First-principles data

Calculations on the recoil ejection of Cl from the surface of (110) surface of tungsten, initially bare, with 7.1 chlorine atoms added per square nanometer (primary knock-on atom Cl in the topmost position, 3 Cl–W bonds to the slab, directed along the normal toward vacuum, 0.85 nm² cell, 0 K) with r2SCAN meta-GGA yield a mean length of its Cl-W bonds to the surface (before the kick) of 2.61 Å, a net Bader charge of the kicked chlorine atom prior to recoil of -0.57 e and a pre-recoil average Bader net charge of the tungsten atoms bonded to it of 0.25 e.